DFT results

- lead solute at the Σ9 (114)[1-10] coincidence-site-lattice symmetric tilt boundary in bcc molybdenum, Mo substitutional site, 1.5 Å off the boundary plane, 1 solute/0.84 nm²: r2SCAN meta-GGA (remark: this method missed its lab check) ΔE_seg (bulk Mo substitutional reference, negative = exothermic segregation) -0.54 eV